crystal  symmetry  theory  volumetric mass density [g/cc]  decomposition energy (negative if stable) [meV/atom]  cohesive energy of the solid [eV/atom]
CaLiAs  P-62m, No. 189  DFT-r2SCAN  3.24  5  3.41